{"compound": "Ge7Si2C", "space_group": "R3m", "system": "at 6 GPa", "method": "DFT-r2SCAN", "relative change in volume ΔV/V0 [%]": -6.014}
{"compound": "tetragonal Zr₂Pr₂O₅S₂", "space_group": "I4/mmm", "system": "at 7.5 GPa", "method": "DFT-PBEsol", "relative change in volume ΔV/V0 [%]": -5.118}
{"compound": "hexagonal VTe₂", "space_group": "P6₃mc", "system": "at 1 GPa", "method": "rev-vdW-DF2", "relative change in volume ΔV/V0 [%]": -3.110}
{"compound": "trigonal Sn₃TaS₂Se₆", "space_group": "P3m1", "system": "at 1.5 GPa", "method": "r2SCAN+D3(BJ)", "relative change in volume ΔV/V0 [%]": -4.224}
{"compound": "triclinic C₂H₆N₁₀O₂", "space_group": "P-1", "system": "at 3 GPa", "method": "HSE06+D3", "remark": "doubtful: two programs disagree under rVV10", "relative change in volume ΔV/V0 [%]": -11.68}
{"compound": "rhombohedral Fe₃Pt₂Mn₃", "space_group": "R-3m", "system": "at 3 GPa", "method": "DFT-PBEsol", "remark": "not the ground state", "relative change in volume ΔV/V0 [%]": -1.498}
{"compound": "hexagonal GaZnAg₆", "space_group": "P-6m2", "system": "at 9 GPa", "method": "DFT-r2SCAN", "relative change in volume ΔV/V0 [%]": -7.000}
{"compound": "Ge3S2Te4", "space_group": "P3m1", "system": "at 3 GPa", "method": "r2SCAN+rVV10", "relative change in volume ΔV/V0 [%]": -7.863}
{"compound": "rhombohedral C₃H₁₂GaN", "space_group": "R3m", "system": "at 4 GPa", "method": "HSE06+D3", "relative change in volume ΔV/V0 [%]": -19.63}
{"compound": "trigonal ordered GaTe₀.₅Se₀.₅", "space_group": "P-3m1", "system": "at 8 GPa", "method": "HSE06+D3", "relative change in volume ΔV/V0 [%]": -16.72}
{"compound": "tetragonal SiTe₂", "space_group": "I4/mcm", "system": "at 1.5 GPa", "method": "DFT-r2SCAN", "relative change in volume ΔV/V0 [%]": -3.100}
{"compound": "trigonal Al₃Ga₅TeSe₇", "space_group": "P3m1", "system": "at 1.5 GPa", "method": "HSE06+D3", "relative change in volume ΔV/V0 [%]": -5.867}
{"compound": "tetragonal ordered Cd₀.₅Zn₀.₅O", "space_group": "I4₁/amd", "system": "at 10 GPa", "method": "DFT-r2SCAN", "relative change in volume ΔV/V0 [%]": -5.274}
{"compound": "tetragonal WY₂", "space_group": "I4/mmm", "system": "at 2 GPa", "method": "DFT-r2SCAN", "relative change in volume ΔV/V0 [%]": -3.575}
{"compound": "Pb3Ti2O5F4", "space_group": "I4/mmm", "system": "at 16 GPa", "method": "DFT-r2SCAN", "relative change in volume ΔV/V0 [%]": -9.725}
{"compound": "tetragonal Nb₄Ti", "space_group": "I4/m", "system": "at 6 GPa", "method": "DFT-r2SCAN", "relative change in volume ΔV/V0 [%]": -3.457}
{"compound": "tetragonal InMnTi₂", "space_group": "P4/mmm", "system": "at 8 GPa", "method": "DFT-r2SCAN", "relative change in volume ΔV/V0 [%]": -5.045}
{"compound": "rhombohedral Cd₇S₅SeTe", "space_group": "R3m", "system": "at 1.5 GPa", "method": "DFT-r2SCAN", "relative change in volume ΔV/V0 [%]": -1.907}
{"compound": "Mg3Zn3S2Se4", "space_group": "P3m1", "system": "at 1 GPa", "method": "DFT-HSE06", "relative change in volume ΔV/V0 [%]": -1.629}
{"compound": "beta-InSe", "space_group": "P6₃/mmc", "system": "at 2 GPa", "method": "HSE06+D3", "relative change in volume ΔV/V0 [%]": -7.261}
{"compound": "tetragonal InK₂CsBr₄", "space_group": "I4/mmm", "system": "at 2 GPa", "method": "DFT-HSE06", "relative change in volume ΔV/V0 [%]": -10.46}
{"compound": "rhombohedral Mo₃Si₄C₇", "space_group": "R3m", "system": "at 10 GPa", "method": "DFT-r2SCAN", "relative change in volume ΔV/V0 [%]": -4.000}
{"compound": "tetragonal Sn₅SSe₃Te", "space_group": "I4mm", "system": "at 0.5 GPa", "method": "DFT-r2SCAN", "relative change in volume ΔV/V0 [%]": -1.246}
{"compound": "trigonal Sc₂LiNaS₄", "space_group": "P3m1", "system": "at 16 GPa", "method": "DFT-HSE06", "relative change in volume ΔV/V0 [%]": -17.11}
{"compound": "rhombohedral Ge₃Si₆C₅", "space_group": "R3m", "system": "at 1 GPa", "method": "r2SCAN+rVV10", "relative change in volume ΔV/V0 [%]": 0.443}
{"compound": "tetragonal Hg₃SeTe₂", "space_group": "I-4m2", "system": "at 2 GPa", "method": "DFT-PBEsol", "relative change in volume ΔV/V0 [%]": -3.929}
{"compound": "Na2LiNiH6", "space_group": "Fm-3m", "system": "at 3 GPa", "method": "DFT-r2SCAN", "remark": "doubtful", "relative change in volume ΔV/V0 [%]": -5.585}
{"compound": "Al5N3PAs", "space_group": "R3m", "system": "at 5 GPa", "method": "DFT-r2SCAN", "relative change in volume ΔV/V0 [%]": -3.848}
{"compound": "rhombohedral YLaO₃", "space_group": "R-3", "system": "at 9 GPa", "method": "DFT-HSE06", "relative change in volume ΔV/V0 [%]": -6.621}
{"compound": "tetragonal CBrN", "space_group": "P4/nmm", "system": "at 1 GPa", "method": "HSE06+D3", "relative change in volume ΔV/V0 [%]": -12.64}
{"compound": "rhombohedral In₃Se₄", "space_group": "R-3m", "system": "at 3 GPa", "method": "r2SCAN+D3(BJ)", "relative change in volume ΔV/V0 [%]": -6.019}
{"compound": "Mn2Rh5Cu", "space_group": "I4/mmm", "system": "at 16 GPa", "method": "DFT-PBEsol", "remark": "not the ground state", "relative change in volume ΔV/V0 [%]": -5.929}